monoclinic HfO2 (P2_1/c, #14), Sn-O pair (Sn_Hf–O_i), charge +1, spin 1/2, about C1 symmetry, nucleus: O with 1 Sn at 2.05 Å and 2 Hf at 2.07 to 2.15 Å, 3.3 Å from the atom with the most spin | PBEsol on HSE06 geometries | isotropic ¹⁷O hyperfine coupling a -4.84 MHz | axial ¹⁷O hyperfine coupling b (A∥ = a + 2b) -2.84 MHz | quadrupole coupling eQVzz/h of ¹⁷O -3.81 MHz | net spin on the atom (in its Voronoi cell) 0.017 electrons
rutile TiO2, Tc substituting for Ti (Tc_Ti), charge 0, spin 3/2, about D2h symmetry, nucleus: O with 2 Ti at 1.95 Å and 1 Tc at 2.00 Å, 2.0 Å from the atom with the most spin, mean of 2 alike | DD-PBE0 on HSE06 geometries | isotropic ¹⁷O hyperfine coupling a 1.82 MHz | axial ¹⁷O hyperfine coupling b (A∥ = a + 2b) 1.49 MHz | quadrupole coupling eQVzz/h of ¹⁷O -2.77 MHz | net spin on the atom (in its Voronoi cell) 0.067 electrons
corundum (Al2O3), C-Ga pair (C_Al–Ga_Al), charge +3, spin 1, about C1 symmetry, nucleus: O with 3 Al at 1.88 to 2.02 Å, with the most spin | PBEsol on HSE06 geometries | isotropic ¹⁷O hyperfine coupling a -13.3 MHz | axial ¹⁷O hyperfine coupling b (A∥ = a + 2b) -42.4 MHz | quadrupole coupling eQVzz/h of ¹⁷O -7.54 MHz | net spin on the atom (in its Voronoi cell) 0.575 electrons
low quartz (SiO2), As-S pair (As_Si–S_O), charge 0, spin 1/2, about C1 symmetry, nucleus: O with 1 Si at 1.62 Å and 1 As at 1.75 Å, 3.03 Å from the atom with the most spin | DD-PBE0 on HSE06 geometries | isotropic ¹⁷O hyperfine coupling a -14.0 MHz | axial ¹⁷O hyperfine coupling b (A∥ = a + 2b) -2.23 MHz | quadrupole coupling eQVzz/h of ¹⁷O -7.94 MHz | net spin on the atom (in its Voronoi cell) 0.007 electrons
β-Ga2O3, Ca-Li pair (Ca_Ga–Li_Ga), charge -2, spin 1/2, on the Ga site with 4 O at a mean 1.84 Å and the Ga site with 6 O at a mean 2.00 Å, about C1 symmetry, nucleus: O with 2 Ga at 1.78 to 1.84 Å and 1 Li at 1.84 Å, 2.66 Å from the atom with the most spin | DD-PBE0 on HSE06 geometries | isotropic ¹⁷O hyperfine coupling a -11.5 MHz | axial ¹⁷O hyperfine coupling b (A∥ = a + 2b) -8.34 MHz | quadrupole coupling eQVzz/h of ¹⁷O -5.67 MHz | net spin on the atom (in its Voronoi cell) 0.046 electrons
hafnium zirconium oxide HfZrO4 (Pc, #7), Y-vacancy pair (Y_Hf–V_O), polar orthorhombic phase, Hf and Zr in alternate (001) planes, charge 0, spin 1/2, on the O site with 2 Hf and 1 Zr at a mean 2.11 Å, about C1 symmetry, nucleus: O with 2 Zr at 2.08 to 2.19 Å, 1 Hf at 2.10 Å and 1 Y at 3.02 Å, 4.75 Å from the atom with the most spin | PBEsol on HSE06 geometries | isotropic ¹⁷O hyperfine coupling a -8.35 MHz | axial ¹⁷O hyperfine coupling b (A∥ = a + 2b) -2.68 MHz | quadrupole coupling eQVzz/h of ¹⁷O -1.22 MHz | net spin on the atom (in its Voronoi cell) 0.039 electrons
α-quartz GeO2 (P3121), N on O's site next to N on O's site, charge +1, spin 1/2, about C1 symmetry, nucleus: O with 2 Ge at 1.73 to 1.74 Å, 3.84 Å from the atom with the most spin | DD-PBE0 on HSE06 geometries | isotropic ¹⁷O hyperfine coupling a -2.36 MHz | axial ¹⁷O hyperfine coupling b (A∥ = a + 2b) -2.69 MHz | quadrupole coupling eQVzz/h of ¹⁷O -7.84 MHz | net spin on the atom (in its Voronoi cell) 0.014 electrons
magnesium oxide MgO, Ti-vacancy pair (Ti_Mg–V_Mg), charge -2, spin 1, about C2v symmetry, nucleus: O with 5 Mg at 2.02 to 2.11 Å and 1 Ti at 2.20 Å, 2.2 Å from the atom with the most spin, mean of 2 alike | HSE06 | isotropic ¹⁷O hyperfine coupling a 1.21 MHz | axial ¹⁷O hyperfine coupling b (A∥ = a + 2b) 1.70 MHz | quadrupole coupling eQVzz/h of ¹⁷O -0.31 MHz | field-gradient asymmetry η 0.07 | net spin on the atom (in its Voronoi cell) 0.056 electrons | net p spin on the atom (in its PAW sphere) 0.015 electrons
monoclinic ZrO2 (P2_1/c, #14), Cl-Ga pair (Cl_O–Ga_Zr), charge -1, spin 1/2, on the O site with 3 Zr at a mean 2.09 Å, about C1 symmetry, nucleus: O with 4 Zr at 2.12 to 2.30 Å, 2.12 Å from the atom with the most spin | r²SCAN on HSE06 geometries (remark: this charge is never the stable one; in a test radical the isotropic part was over 25% off the all-electron value) | isotropic ¹⁷O hyperfine coupling a -3.23 MHz | axial ¹⁷O hyperfine coupling b (A∥ = a + 2b) -6.16 MHz
tetragonal HfSiO4 (I4_1/amd, #141), Al-N pair (Al_Si–N_O), charge +1, spin 1/2, about C1 symmetry, nucleus: O with 1 N at 1.43 Å, 1 Si at 1.75 Å and 2 Hf at 2.42 to 2.43 Å, 1.43 Å from the atom with the most spin | DD-PBE0 on HSE06 geometries (remark: this charge is never the stable one) | isotropic ¹⁷O hyperfine coupling a -11.3 MHz | axial ¹⁷O hyperfine coupling b (A∥ = a + 2b) -11.4 MHz | quadrupole coupling eQVzz/h of ¹⁷O -12.3 MHz | net spin on the atom (in its Voronoi cell) 0.050 electrons
cassiterite (SnO2), Sc substituting for Sn (Sc_Sn), charge +1, spin 1, about C2v symmetry, nucleus: O with 2 Sn at 2.18 Å and 1 Sc at 2.27 Å, with the most spin, mean of 2 alike | DD-PBE0 on HSE06 geometries | isotropic ¹⁷O hyperfine coupling a -25.4 MHz | axial ¹⁷O hyperfine coupling b (A∥ = a + 2b) -65.4 MHz | quadrupole coupling eQVzz/h of ¹⁷O -13.8 MHz | net spin on the atom (in its Voronoi cell) 0.894 electrons
cubic In2O3, vanadium substituting for In, charge +1, spin 1/2, on the In site with 6 O at a mean 2.19 Å, about C2 symmetry, nucleus: O with 1 V at 1.88 Å and 3 In at 2.26 to 2.38 Å, 1.88 Å from the atom with the most spin, mean of 2 alike | PBEsol on HSE06 geometries | isotropic ¹⁷O hyperfine coupling a 1.14 MHz | axial ¹⁷O hyperfine coupling b (A∥ = a + 2b) -1.69 MHz | quadrupole coupling eQVzz/h of ¹⁷O -2.07 MHz | net spin on the atom (in its Voronoi cell) -0.022 electrons
ZrSiO4 (I41/amd), La on Zr's site next to La on Zr's site, charge +2, spin 2, about C2 symmetry, nucleus: O with 1 Si at 1.60 Å, 1 Zr at 2.15 Å and 1 La at 2.46 Å, 2.4 Å from the atom with the most spin, mean of 2 alike | r²SCAN on HSE06 geometries (remark: the defect's images may have set the spin's place; in a test radical the isotropic part was over 25% off the all-electron value) | isotropic ¹⁷O hyperfine coupling a -3.21 MHz | axial ¹⁷O hyperfine coupling b (A∥ = a + 2b) -5.34 MHz
zinc oxide ZnO, Mo substituting for Zn (Mo_Zn), charge +3, spin 1/2, about Cs symmetry, nucleus: O with 4 Zn at 1.94 to 1.98 Å, 4.02 Å from the atom with the most spin, mean of 2 alike | PBEsol on HSE06 geometries | isotropic ¹⁷O hyperfine coupling a -4.37 MHz | axial ¹⁷O hyperfine coupling b (A∥ = a + 2b) -0.65 MHz | net spin on the atom (in its Voronoi cell) 0.004 electrons
bixbyite Y2O3, Hf-N pair (Hf_Y–N_O), charge -1, spin 1/2, on the Y site with 6 O at a mean 2.28 Å, about C1 symmetry, nucleus: O with 4 Y at 2.21 to 2.28 Å, 4.15 Å from the atom with the most spin | DD-PBE0 on HSE06 geometries | isotropic ¹⁷O hyperfine coupling a -15.4 MHz | axial ¹⁷O hyperfine coupling b (A∥ = a + 2b) -3.40 MHz | quadrupole coupling eQVzz/h of ¹⁷O -0.86 MHz | net spin on the atom (in its Voronoi cell) 0.066 electrons
hexagonal La2O3 (P-3m1, #164), F-vacancy pair (F_O–V_O), charge -2, spin 3/2, on the O site with 6 La at a mean 2.73 Å and the O site with 4 La at a mean 2.39 Å, about Cs symmetry, nucleus: O with 4 La at 2.30 to 2.43 Å, 2.43 Å from the atom with the most spin, mean of 2 alike | r²SCAN on HSE06 geometries (remark: the ground state is unsure; in a test radical the isotropic part was over 25% off the all-electron value) | isotropic ¹⁷O hyperfine coupling a -2.42 MHz | axial ¹⁷O hyperfine coupling b (A∥ = a + 2b) 1.05 MHz